First-principles data

amorphous In-Ga oxide (In:Ga = 1:5), Ga atom (neighbours O at 1.76, 1.83 and 1.92 Å; H at 1.67 Å; nearest metal Ga at 3.07 Å; 1.67 Å from the defect) at an O vacancy holding one H (charge +1; as H on metal; the missing O was bonded to 1 In and 2 Ga; nearest metals Ga at 1.6 Å, Ga at 2.0 Å, In at 2.5 Å, Ga at 3.3 Å and Ga at 3.6 Å) | LAK on r²SCAN geometries (remark: such values missed their lab check; a learned potential made the glass) | ⁷¹Ga NMR quadrupolar coupling parameter C_Q: -20.5 MHz | quadrupole asymmetry parameter η: 0.49
amorphous oxide with a metal composition of In:Ga:Zn = 3:1:2, Ga atom (bonded to 5 O; 3.64 Å from the defect) at an O vacancy holding two H (charge 0; as two H on metals; the missing O was bonded to 1 In and 2 Zn; nearest metals Zn at 2.0 Å, In at 2.0 Å, Zn at 2.3 Å, In at 3.2 Å and Ga at 3.5 Å) | r2SCAN meta-GGA (remark: such values missed their lab check; a learned potential made the glass) | ⁷¹Ga NMR quadrupolar coupling parameter C_Q: 5.6 MHz | quadrupole asymmetry parameter η: 0.63
amorphous oxide with a metal composition of In:Ga:Zn = 2:1:3, Ga atom (bonded to 4 O; 3.05 Å from the defect) at interstitial H (charge +1; as a hydroxyl; nearest metals In at 2.7 Å, In at 2.8 Å, Zn at 2.8 Å, Zn at 2.8 Å and Ga at 3.1 Å) | HSE06 on r²SCAN geometries (remark: such values missed their lab check; a learned potential made the glass; includes a lasting rearrangement of the glass; the sign means little, as η is near 1) | ⁷¹Ga NMR quadrupolar coupling parameter C_Q: 13.2 MHz
amorphous Ga-Zn-O with Ga:Zn = 2:1, Ga atom (bonded to 4 O; 3.73 Å from the defect) (the higher in coupling of 2 such) at an O vacancy holding one H (charge -1; as H on metal; the missing O was bonded to 3 Ga; nearest metals Ga at 1.6 Å, Ga at 1.7 Å, Ga at 2.2 Å, Zn at 3.3 Å and Ga at 3.5 Å) | r2SCAN meta-GGA (remark: such values missed their lab check; a learned potential made the glass; metals trap two of the electrons) | ⁷¹Ga NMR quadrupolar coupling parameter C_Q: 26.9 MHz | quadrupole asymmetry parameter η: 0.79
amorphous Ga-Zn-O with Ga:Zn = 1:1, Ga atom (with a share of the trapped electrons; neighbours O at 1.87, 1.92 and 1.93 Å; nearest metal Ga at 2.64 Å; 1.58 Å from the defect) at an O vacancy (charge 0; the missing O was bonded to 3 Ga; nearest metals Ga at 1.6 Å, Ga at 1.7 Å, Ga at 2.4 Å, Zn at 3.0 Å and Zn at 3.4 Å) | LAK on r²SCAN geometries (remark: such values missed their lab check; a learned potential made the glass) | ⁷¹Ga NMR quadrupolar coupling parameter C_Q: -14.9 MHz | quadrupole asymmetry parameter η: 0.59
amorphous Ga-Zn-O with Ga:Zn = 5:1, Ga atom (bonded to 5 O at 1.86 to 2.04 Å) (the higher in coupling of 2 such), no defects, quench #8 | LAK on r²SCAN geometries (remark: such values missed their lab check; a learned potential made the glass) | ⁷¹Ga NMR quadrupolar coupling parameter C_Q: 12.1 MHz
amorphous Ga-Zn-O with Ga:Zn = 1:5, Ga atom (bonded to 4 O; 3.72 Å from the defect) at an O vacancy holding two H (charge 0; as two H on metals; the missing O was bonded to 1 Ga and 3 Zn; nearest metals Zn at 1.6 Å, Ga at 2.0 Å, Zn at 2.2 Å, Zn at 2.3 Å and Ga at 3.3 Å) | r2SCAN meta-GGA (remark: such values missed their lab check; a learned potential made the glass) | ⁷¹Ga NMR quadrupolar coupling parameter C_Q: -17.3 MHz | quadrupole asymmetry parameter η: 0.07
amorphous In-Ga-Zn oxide (In:Ga:Zn = 2:3:1), Ga atom (bonded to 4 O; 2.46 Å from the defect) at interstitial H (charge +1; as a hydroxyl; nearest metals Ga at 2.5 Å, In at 2.7 Å, In at 2.9 Å, Zn at 3.1 Å and Ga at 3.1 Å) | r2SCAN meta-GGA (remark: such values missed their lab check; a learned potential made the glass) | ⁷¹Ga NMR quadrupolar coupling parameter C_Q: -25.1 MHz | quadrupole asymmetry parameter η: 0.66
Ga2O3 in the amorphous state, Ga atom (bonded to 4 O; 3.89 Å from the defect) at an O vacancy with one H 2.6 Å away (charge -1; as H on metal; the missing O was bonded to 4 Ga; the metals nearest to the vacant site are Ga at 1.5 Å, Ga at 1.8 Å, Ga at 2.3 Å, Ga at 2.3 Å and Ga at 3.3 Å) | LAK on r²SCAN geometries (remark: such values missed their lab check; a learned potential made the glass; metals trap two of the electrons) | ⁷¹Ga NMR quadrupolar coupling parameter C_Q: 13.7 MHz
amorphous In-Ga-O with In:Ga = 1:2, Ga atom (bonded to 4 O at 1.76 to 1.92 Å), no defects, quench #7 | LAK on r²SCAN geometries (remark: such values missed their lab check; a learned potential made the glass; the sign means little, as η is near 1) | ⁷¹Ga NMR quadrupolar coupling parameter C_Q: 19.1 MHz
amorphous In-Ga oxide (In:Ga = 2:1), Ga atom (bonded to 4 O; 2.08 Å from the defect) at an O vacancy (charge +2; the missing O was bonded to 2 In and 2 Ga; nearest metals In at 1.8 Å, Ga at 2.1 Å, In at 2.2 Å, Ga at 2.6 Å and Ga at 3.4 Å) | HSE06 on r²SCAN geometries (remark: such values missed their lab check; a learned potential made the glass; includes a lasting rearrangement of the glass; the sign means little, as η is near 1) | ⁷¹Ga NMR quadrupolar coupling parameter C_Q: 21.9 MHz
amorphous In-Ga-O with In:Ga = 1:1, Ga atom (bonded to 5 O; 3.54 Å from the defect) at an O vacancy (charge 0; the missing O was bonded to 3 Ga; nearest metals Ga at 1.5 Å, Ga at 1.6 Å, Ga at 2.4 Å, In at 3.4 Å and Ga at 3.4 Å) | HSE06 on r²SCAN geometries (remark: such values missed their lab check; a learned potential made the glass) | ⁷¹Ga NMR quadrupolar coupling parameter C_Q: -28.7 MHz
amorphous InGaZnO4 (cooled at 3 K/ps), Ga atom (with a share of the trapped electrons; neighbours O at 1.88, 1.93 and 1.94 Å; nearest metal Zn at 2.40 Å; 1.53 Å from the defect) at an O vacancy with one H 3.6 Å away (charge -1; as H on metal; the missing O was bonded to 2 In and 1 Zn; the metals nearest to the vacant site are Zn at 1.4 Å, Ga at 1.5 Å, In at 2.4 Å, Zn at 2.9 Å and Zn at 3.5 Å) | r2SCAN meta-GGA (remark: such values missed their lab check; a learned potential made the glass; metals trap two of the electrons, and in HSE06 such forms are almost never as stable as charge +1) | ⁷¹Ga NMR quadrupolar coupling parameter C_Q: -30.9 MHz | quadrupole asymmetry parameter η: 0.44
amorphous oxide with a metal composition of In:Ga:Zn = 1:3:2, Ga atom (bonded to 4 O; 2.86 Å from the defect) at an O vacancy holding one H (charge +1; as H on metal; the missing O was bonded to 2 Ga and 1 Zn; nearest metals Ga at 1.8 Å, Ga at 1.9 Å, Zn at 2.2 Å, Ga at 2.9 Å and Zn at 3.4 Å) | LAK on r²SCAN geometries (remark: such values missed their lab check; a learned potential made the glass) | ⁷¹Ga NMR quadrupolar coupling parameter C_Q: 24.5 MHz
amorphous In-Ga oxide (In:Ga = 3:1), Ga atom (bonded to 6 O; 3.85 Å from the defect) at interstitial H (charge -1; as H on metal; nearest metals In at 1.8 Å, In at 2.1 Å, In at 2.3 Å, In at 2.8 Å and In at 3.5 Å) | LAK on r²SCAN geometries (remark: such values missed their lab check; a learned potential made the glass; usually not the lowest form at this charge) | ⁷¹Ga NMR quadrupolar coupling parameter C_Q: 11.1 MHz
amorphous oxide with a metal composition of In:Ga:Zn = 1:3:6, Ga atom (bonded to 5 O at 1.85 to 2.02 Å), no defects, quench #5 | r²SCAN with semicore states (remark: such values missed their lab check; a learned potential made the glass) | ⁷¹Ga NMR quadrupolar coupling parameter C_Q: -17.9 MHz
amorphous Ga-Zn-O with Ga:Zn = 1:2, Ga atom (bonded to 4 O; 3.46 Å from the defect) at an O vacancy (charge 0; the missing O was bonded to 2 Ga and 2 Zn; nearest metals Ga at 1.5 Å, Zn at 1.5 Å, Ga at 1.9 Å, Zn at 2.9 Å and Ga at 3.5 Å) | LAK on r²SCAN geometries (remark: such values missed their lab check; a learned potential made the glass) | ⁷¹Ga NMR quadrupolar coupling parameter C_Q: 13.5 MHz
amorphous oxide with a metal composition of In:Ga:Zn = 1:4:1, Ga atom (bonded to 4 O; to 5 O without the defect; 2.77 Å from the defect) at interstitial H (charge -1; as H on metal; nearest metals Ga at 1.6 Å, Zn at 2.4 Å, Ga at 2.8 Å, Zn at 2.9 Å and Ga at 3.0 Å) | LAK on r²SCAN geometries (remark: such values missed their lab check; a learned potential made the glass; usually not the lowest form at this charge) | ⁷¹Ga NMR quadrupolar coupling parameter C_Q: -18.3 MHz
amorphous In-Ga-Zn oxide (In:Ga:Zn = 3:2:1), Ga atom (bonded to 4 O at 1.82 to 1.89 Å), defect-free, quenched sample 8 | r²SCAN with semicore states (remark: such values missed their lab check; a learned potential made the glass) | ⁷¹Ga NMR quadrupolar coupling parameter C_Q: 12.1 MHz
amorphous oxide with a metal composition of In:Ga:Zn = 1:1:2, Ga atom (bonded to 4 O; 2.97 Å from the defect) at an O vacancy (charge +2; the missing O was bonded to 2 Ga and 1 Zn; nearest metals Zn at 2.6 Å, Ga at 2.9 Å, Ga at 3.0 Å, Zn at 3.1 Å and Zn at 3.2 Å) | LAK on r²SCAN geometries (remark: such values missed their lab check; a learned potential made the glass; includes a lasting rearrangement of the glass) | ⁷¹Ga NMR quadrupolar coupling parameter C_Q: 23.6 MHz
amorphous oxide with a metal composition of In:Ga:Zn = 2:1:2, Ga atom (bonded to 4 O; 3.59 Å from the defect) at interstitial H (charge -1; as a hydroxyl; nearest metals In at 2.7 Å, Zn at 2.7 Å, Zn at 2.7 Å, Ga at 2.9 Å and Zn at 3.0 Å) | HSE06 on r²SCAN geometries (remark: such values missed their lab check; a learned potential made the glass; metals trap two of the electrons, and in HSE06 such forms are almost never as stable as charge +1; includes a lasting rearrangement of the glass) | ⁷¹Ga NMR quadrupolar coupling parameter C_Q: 10.1 MHz